Simulation summary

Cs2RuRhH6 (P-3m1); r2SCAN; magnetic moment per atom: 0.00 Bohr magnetons per atom
triclinic Mn5(AsF6)2F18 (P-1); r2SCAN+U; magnetic moment per atom: 0.00 Bohr magnetons per atom